Computed values

According to LDA, Hf on nitride planes Al·Al·Al·Ga·Al·Al on GaN at −0.6% strain, In in channel plane 2 (remark: planes in order from the GaN) has a smallest out-of-plane buckling of a nitride atomic layer of 0.56 Å and an electron gas depth of 3.37 Å. At the PBE level, the HfN contact on −2%-strained GaN with a 10 ML AlN interlayer and In in channel plane 4 (remark: planes in order from the GaN) shows a smallest out-of-plane buckling of a nitride atomic layer of 0.60 Å, an electron gas depth of 7.97 Å and a subband spacing of 1.12 eV.